1. AlGa$_{3}$P$_{2}$NAs [Pm, monoclinic]: HSE06 (remark: doubtful: it includes the strain energy of another functional's geometry) ΔH$_{f}$ -0.39 eV/atom
2. Mo$_{10}$W(100) surface [C2/m, monoclinic], 4.8 Å slab: r²SCAN+SOC mean density of states in a window of roughly ±0.2 eV centred on E$_{F}$ 0.964 states/eV per atom
3. GaIr$_{7}$ [Fm$\bar{3}$m, cubic]: r²SCAN+rVV10 mean density of states in a window of roughly ±0.4 eV centred on E$_{F}$ 0.783 states/eV per atom
4. ScFeC2 [P4/nmm], (100) surface, 9.9 Å film: PBEsol workfunction 3.96 eV
5. AlCr(110) surface [Imma, orthorhombic], 6.1 Å slab: r2SCAN (remark: doubtful) mean density of states in a window of roughly ±0.2 eV centred on E$_{F}$ 0.537 states/eV per atom, spin polarization ratio near the Fermi energy 28.88 %, maximum local spin moment 3.263 Bohr magnetons
6. CuNa$_{5}$O$_{2}$Te [P4/mmm, tetragonal], tellurium-site arsenic (AsTe), substitution level 1/4: r2SCAN lattice parameter a 4.676 Å, c-axis lattice parameter 8.309 Å, average distance from the impurity site to the 12 nearest atoms 3.166 Å, change in average atomic volume -1.116 %
7. BiIn$_{5}$(10$\bar{1}$0) surface [R32, rhombohedral], 6.6 Å slab: PBEsol (remark: doubtful: the cells may differ in a second way, such as a distortion that only some of them made, so their differences needn't come from the stated change) workfunction 3.99 eV
8. CuPdSc [Cmcm, orthorhombic], neutral scandium-on-copper antisite (ScCu), 36-atom host supercell, chemical potentials taken from the elemental phases: r2SCAN energy of formation -0.32 eV
9. ordered Sn$_{0.375}$Ge$_{0.375}$Si$_{0.25}$ [Pm, monoclinic], tin-site aluminum (AlSn) (next to 3 Ge and 1 Sn), substitution level 1/12: PET-MAD-S 1.6 (machine-learned potential) energy of substitution -0.13 eV
10. Li9BiSb2 [Immm], (001) surface, 13.9 Å film: r2SCAN ionization energy 3.83 eV
11. Zn$_{7}$Se$_{5}$Te$_{2}$ [R3m, rhombohedral], neutral interstitial lithium atom (Li$_\text{i}$), supercell size: 42 atoms: vdW-DF-C09 calculated largest gap near E$_{F}$ 0.359 eV, calculated energy of the lowest unoccupied state relative to the highest occupied state 0.000 eV
12. ordered ScTa$_{0.5}$Nb$_{0.5}$Ge, (001)-oriented film, approximately 15 Å thick, with Hf on the outermost Sc sites: HISS mean density of states in a window of roughly ±0.2 eV centred on E$_{F}$ 0.747 states/eV per atom
13. RbGeF2Cl [P21/m], Br substituting for Cl, 1 in 6: r²SCAN+D3(BJ)-ATM energy of substitution 0.39 eV
14. ZnSr$_{2}$GeN [P2$_{1}$/m, monoclinic]: HSE06 (remark: doubtful: it includes the strain energy of another functional's geometry) ΔH$_{f}$ -0.50 eV/atom
15. InNbMg$_{2}$ [P4/mmm, tetragonal], neutral magnesium-on-indium antisite (MgIn), supercell size: 32 atoms: PBEsol mean density of states in a window of roughly ±0.4 eV centred on E$_{F}$ 0.423 states/eV per atom
16. AlV$_{5}$(100) surface [Cmmm, orthorhombic], 6.4 Å slab: r2SCAN average nearest-neighbour interatomic distance 2.520 Å, extent of the slab's atomic coordinates along the surface normal 4.402 Å, shortest nearest-neighbor distance 2.464 Å
17. VCsS$_{2}$(100) surface [C2/c, monoclinic], 10.2 Å slab: MS1 (remark: doubtful) spin polarization ratio near the Fermi energy 13.22 %
18. Pd$_{5}$Y$_{2}$Si$_{2}$ [P4/mmm, tetragonal], silicon-site bismuth (BiSi), substitution level 1/8: HSE06 mean density of states in a window of roughly ±0.4 eV centred on E$_{F}$ 0.259 states/eV per atom
19. HfMoAs [P-62m], (10-10) surface, 12.2 Å film: HSE06 (remark: doubtful: it includes the strain energy of another functional's geometry) surface energy γ 2.22 J m-2
20. Al$_{2}$Pd$_{4}$Mg$_{3}$ [P$\bar{3}$m1, trigonal], neutral aluminum-on-palladium antisite (AlPd) (8-fold site), supercell size: 36 atoms: PBEsol mean density of states in a window of roughly ±0.4 eV centred on E$_{F}$ 0.323 states/eV per atom
21. Zn$_{2}$Co$_{5}$Fe(100) surface [I4/mmm, tetragonal], 3.9 Å slab: r2SCAN (remark: doubtful: it includes the strain energy of another functional's geometry) surface energy γ 1.97 J m-2
22. RhRu$_{4}$Sc$_{5}$(101) surface [P4/mmm, tetragonal], 9.3 Å slab: HSE06 (remark: doubtful: it includes the strain energy of another functional's geometry) surface energy γ 2.37 J m-2
23. Nb5Sn [Cmmm], (100) surface, 6.9 Å film: AM05 (remark: doubtful: it includes the strain energy of another functional's geometry) surface energy γ 2.30 J m-2
24. Hf5Sn3 [P63/mcm], neutral B interstitial, 32-atom cell, Hf-rich: PBEsol energy of formation -2.21 eV
25. InZnZr$_{2}$(100) surface [I4/mmm, tetragonal], 6.5 Å slab: HSE06 mean density of states in a window of roughly ±0.2 eV centred on E$_{F}$ 0.703 states/eV per atom
26. PtSrBa [P3m1, trigonal], neutral missing barium atom (VBa), supercell size: 27 atoms: PBEsol mean density of states in a window of roughly ±0.4 eV centred on E$_{F}$ 0.517 states/eV per atom
27. FePdNi [I4mm], neutral Ni-on-Fe antisite, 27-atom cell, from the pure elements: PET-OMat-S (machine-learned potential) energy of formation 0.00 eV
28. Ga$_{4}$NiRh$_{2}$La [R$\bar{3}$m, rhombohedral], neutral missing lanthanum atom (VLa), supercell size: 32 atoms: PBEsol mean density of states in a window of roughly ±0.4 eV centred on E$_{F}$ 0.473 states/eV per atom
29. AgAuPdSc [I$\bar{4}$m2, tetragonal], neutral missing silver atom (VAg), 32-atom host supercell, chemical potentials taken from the elemental phases: PET-OMat-S (machine-learned potential) energy of formation 0.90 eV
30. Pt$_{2}$LaSrAs$_{2}$(11$\bar{2}$0) surface [P$\bar{3}$m1, trigonal], 8.6 Å slab: HSE06 calculated energy gap 0.00 eV
31. Y2Ni3B6 [Cmmm], (010) surface, 8.6 Å film: r2SCAN mean density of states in a window of roughly ±0.2 eV centred on E$_{F}$ 0.509 states/eV per atom
32. AuTlS2 [P4/mbm], (100) surface, 7.4 Å film: PBEsol electron affinity 4.95 eV